- bare tetragonal SrTiO3(001), TiO2-ended, ordered monolayer of the amine C10H6F17N (R-NH2 → RNH2*, R = 1H,1H,2H,2H-perfluorodecyl): rev-vdW-DF2 (remark: not checked against measurements; a small difference, which magnifies errors) reaction energy per added molecule (on going from 1.65 to 2.20 per nm², negative if favourable) -1.7 eV, reaction energy per added molecule (on going from 2.20 to 3.30 per nm², negative if favourable) -1.4 eV